DFT results

According to LAK, magnesium titanium trioxide (R-3) (fixed MnTiO3 cell) (remark: doubtful) has a hole effective mass (harmonic mean over directions) of 2.428 m_e.

According to SCAN, Al2BiLuO6 (R3) has a hole effective mass (harmonic mean over directions) of 1.630 m_e.

According to r2SCAN meta-GGA, BiNaO6TiZr (Cm) (remark: doubtful) has a hole effective mass (harmonic mean over directions) of 1.747 m_e.

At the DFT (PBE) level, O6Pb2SnZr (Amm2) ((100) biaxial strain, ε∥ = -2.25%, ε⊥ = 0) shows a hole effective mass (harmonic mean over directions) of 0.528 m_e.

At the DFT-LDA level, Mg5S3Se2 (R3m) shows a hole effective mass (harmonic mean over directions) of 0.729 m_e.

According to RPBE, Ba2AlTaO6 (Fm-3m) (remark: doubtful) has a hole effective mass (harmonic mean over directions) of 1.171 m_e.

According to DFT (PBE), Ge3N8PbSiSn (Pm) (remark: doubtful) has a hole effective mass (harmonic mean over directions) of 1.507 m_e.

At the DFT-LDA level, Cu2InAlTe4 (I-4) (+1.2% uniaxial strain along [110]) shows a hole effective mass (harmonic mean over directions) of 0.128 m_e.

At the DFT-LDA level, AlIn6P7 (I-4m2) ((001) in-plane biaxial strain of +1.5%) shows a hole effective mass (harmonic mean over directions) of 0.163 m_e, a strain energy Es of 3.134 meV/atom and an avg. in-plane stress (+ = tension) of 1.391 GPa.

At the PW91 level, rhombohedral AlBiO3 shows a hole effective mass (harmonic mean over directions) of 1.542 m_e.

At the GLLB-SC level, Al3InSb4 (Amm2) (under uniaxial strain of -1% in the [001] direction) shows a hole effective mass (harmonic mean over directions) of 0.168 m_e.

According to DFT (PBEsol), CaMoO6Ti (P312) has a hole effective mass (harmonic mean over directions) of 1.818 m_e.

At the r2SCAN meta-GGA level, lanthanum scandium oxide (R-3c) (fixed LaLuO3 cell) shows a hole effective mass (harmonic mean over directions) of 0.902 m_e.

According to SCAN, bismuth disulfide (C2/m) (under uniaxial strain of -0.8% in the [100] direction) has a hole effective mass (harmonic mean over directions) of 0.308 m_e.

According to DFT-LDA, GeSb3ScTe7 (P3m1) (remark: doubtful: the gap is so narrow that the bands may be inverted) has a hole effective mass (harmonic mean over directions) of 0.072 m_e.

At the DFT (PBEsol) level, chromium dichloride (Pnn2) ((001) in-plane biaxial strain of -1.6%) shows a hole effective mass (harmonic mean over directions) of 4.945 m_e, a largest local spin magnetic moment μ_spin of 3.239 μB, a strain energy Es of 0.979 meV/atom and an avg. in-plane stress (+ = tension) of -0.458 GPa. In experiments on unstrained CrCl2 (Pnnm), the ordered moment is 3.68 μB (for Cr, 4.2 K).

At the DFT-LDA level, Mo2Se3Te (Pmm2) shows a hole effective mass (harmonic mean over directions) of 1.134 m_e.

At the DFT (PBE) level, CdClHgP (Pmm2) ((010) in-plane biaxial strain of +2.4%) (remark: doubtful) shows a hole effective mass (harmonic mean over directions) of 0.509 m_e.

According to DFT (PBEsol), a nanosheet of gallium monosulfide (remark: doubtful) has a hole effective mass (harmonic mean over directions) of 3.187 m_e.

According to DFT (PBE), Br2Cs3I (P-6m2) (remark: doubtful) has a hole effective mass (harmonic mean over directions) of 2.634 m_e.

At the DFT (PBEsol) level, HfO8Sn2Ti (I-42m) (remark: doubtful) shows a hole effective mass (harmonic mean over directions) of 4.508 m_e.

At the r²SCAN+D3(BJ) level, Bi5Sb3Se12 (Pm) (under +1.8% shear between [100] and [010]) shows a hole effective mass (harmonic mean over directions) of 1.353 m_e, a strain energy Es of 0.731 meV/atom and a τ of 0.469 GPa.

At the PBE+D3 level, In8TeSSe6 (R3m) shows a hole effective mass (harmonic mean over directions) of 0.123 m_e.

At the DFT (PBEsol) level, Al3InN4 (Cm) (under uniaxial strain of +1% in the [001] direction) (remark: doubtful) shows a hole effective mass (harmonic mean over directions) of 0.764 m_e.